{"formula": "Nowotny–Juza LiZnP", "xc": "r²SCAN+rVV10", "formation enthalpy [eV/atom]": -0.6}
{"formula": "Ca2(CN2)F2", "sg": "P-1, #2", "xc": "HSE", "calculated minimum direct band gap [eV]": 5.78, "mass density [g/cm³]": 2.77, "E_hull (compound itself excluded from the hull) [meV atom⁻¹]": 60}
{"formula": "strontium tin oxide (SrSnO3)", "sg": "Imma, #74", "xc": "HSE06, on the structure from r²SCAN, of the electrons alone, at long wavelengths", "refractive index from the HSE06 hybrid functional": 1.948, "optical birefringence from the HSE06 hybrid functional": 0.017}
{"formula": "lithium silver silicide (Li5AgSi2)", "sg": "P-4m2, #115", "xc": "r²SCAN", "net spin moment [μ_B/atom]": 0.0}
{"formula": "GeSiBr", "sg": "P-3m1, #164", "xc": "r²SCAN", "average in-plane electron effective mass (r2SCAN) [m₀]": 0.17}
{"formula": "Hf3Te2", "sg": "I4/mmm", "xc": "r²SCAN+rVV10", "net spin moment [μ_B/atom]": 0.0}
{"formula": "Mg-Pt compound MgPt", "sg": "P2_13, #198", "xc": "r²SCAN", "V/N [A^3/atom]": 16}
{"formula": "HfGeAs", "sg": "P4/nmm, #129", "xc": "GGA-PBEsol", "mass density [g/cm³]": 10.02, "N(E_F) [per eV per atom]": 0.34}
{"formula": "Th2BiSb", "sg": "P4/mmm", "xc": "r²SCAN", "V/N [A^3/atom]": 33}
{"formula": "NaY(O2)2", "sg": "Fddd, #70", "xc": "HSE", "net spin moment [μ_B/atom]": 0.0}
{"formula": "PdPo3Te2", "sg": "P-3m1", "xc": "r²SCAN", "net spin moment [μ_B/atom]": 0.0}
{"formula": "Nb2BN", "sg": "Cmcm, #63", "xc": "r²SCAN", "V/N [A^3/atom]": 11}